monoclinic WMoSi4 [C2/m, #12], (100)-oriented surface, 7.8 Å film by RPBE => work function Φ 4.33 eV
hexagonal close-packed Al, (10-10)-oriented surface, 14.8 Å film by r2SCAN meta-GGA => work function Φ 4.30 eV; vs experiment: Al (α-Al, fcc, Fm-3m): work function = 4.28 eV
Co2ICl3, freestanding sheet by optB86b-vdW (remark: doubtful) => work function Φ 6.13 eV
cubic BeCoNiGe [F-43m, #216], (110)-oriented surface, 7.7 Å film by DFT (PBEsol) => work function Φ 4.97 eV
InTe [Fm-3m], (110) surface, 8.7 Å film by revPBE+D3(BJ) => work function Φ 4.27 eV
Ca2N [R-3m], (11-20) surface, 8.9 Å film by DFT-LDA => work function Φ 2.49 eV; vs experiment: Ca2N (R-3m): work function = 2.6 eV (plane perpendicular to the anionic electron layer)
ScSb, (001) film, about 12 Å thick, with Al for the outermost Sc by DFT (PBEsol) => work function Φ 5.06 eV
RuNiAl2, (110) slab, about 10 Å thick by DFT (PBEsol) => work function Φ 4.88 eV
rutile VO2, (100)-oriented surface, 9.1 Å film by DFT (PBEsol) => work function Φ 5.71 eV; vs experiment: VO2 (P21/c): work function = 4.81 eV
ZrTaC2 [R-3m], (11-20) surface, 9.6 Å film by DFT (PBE) => work function Φ 3.62 eV
FeB-type HfSi [Pnma, #62], (100)-oriented surface, 10.2 Å film by DFT-LDA (remark: doubtful) => work function Φ 2.73 eV
monoclinic LiAgCo2O4 [C2/m, #12], (010)-oriented surface, 7.1 Å film by DFT (PBE) => work function Φ 4.17 eV
CoCuSi2, (010) slab, about 12 Å thick (on the ordered crystal's own axes), with Li for the outermost Cu by DFT (PBE) => work function Φ 2.54 eV
AgIn, (100) slab, about 7 Å thick (on the ordered crystal's own axes), with Al for the outermost In by r2SCAN meta-GGA => work function Φ 4.48 eV
Au3In [Pmmn], (100) surface, 7.1 Å film by DFT (PBEsol) => work function Φ 4.88 eV
Ag2In3, (0001) film, about 12 Å thick, with Sn for the outermost In by DFT-LDA => work function Φ 4.38 eV
rhombohedral ZrTiC2 [R-3m, #166], (11-20)-oriented surface, 4.8 Å film by r2SCAN meta-GGA => work function Φ 3.65 eV
monoclinic RhCo [C2/m, #12], (100)-oriented surface, 16.6 Å film by DFT-LDA => work function Φ 5.28 eV
CoNiSi4 [R-3m], (10-10) surface, 5.4 Å film by DFT (PBEsol) => work function Φ 4.85 eV
monoclinic TaMoS4 [Pm, #6], freestanding sheet, 2 layers by r2SCAN meta-GGA => work function Φ 6.15 eV
Ga [Cmce], (001) surface, 6.7 Å film by DFT (PBEsol) => work function Φ 4.27 eV; vs experiment: Ga (α-Ga, Cmce): work function = 4.35 eV
CoSn2 [I4/mcm], (101) surface, 4.1 Å film by DFT-LDA => work function Φ 4.66 eV
orthorhombic HfZrC [Pmn21, #31], (100)-oriented surface, 5.0 Å film by DFT-LDA => work function Φ 3.57 eV
ZrTa2C3 [P-3m1], (11-20) surface, 9.6 Å film by DFT (PBEsol) => work function Φ 3.77 eV
orthorhombic W3GeSi5 [Fmm2, #42], (010)-oriented surface, 6.8 Å film by r2SCAN+SOC => work function Φ 4.33 eV
monoclinic SrHf5 [P2/m, #10], (110)-oriented surface, 8.3 Å film by r2SCAN meta-GGA => work function Φ 2.99 eV
orthorhombic AuSn2Sb2 [Aea2, #41], (100)-oriented surface, 9.9 Å film by DFT (PBE) => work function Φ 4.04 eV
Co2PtNi2 [R3m], (11-20) surface, 5.1 Å film by DFT (PBE) => work function Φ 4.23 eV
rhombohedral GeIn2Te4 [R-3m, #166], freestanding sheet, 1 layer by r2SCAN+rVV10 => work function Φ 5.33 eV
RuNi, (110) film, about 9 Å thick ({100} on the underlying cubic axes), with W for the outermost Ru by DFT (PBE) => work function Φ 4.67 eV
orthorhombic RuNiSi2 [Pmn21, #31], (100)-oriented surface, 9.0 Å film by HSE06 hybrid DFT => work function Φ 4.71 eV
orthorhombic W2MoSi6 [C222, #21], (001)-oriented surface, 19.8 Å film by DFT (PBE) => work function Φ 4.25 eV